DFT results

Pd2NiGa (space group P4/mmm, No. 123)
functional: PBEsol
ΔE_f: -0.40 eV atom⁻¹

Ag3GeS4 (space group Pmn21, No. 31), under uniaxial strain of -2% in the [001] direction
functional: r2SCAN
volume: 22.2 Å^3/atom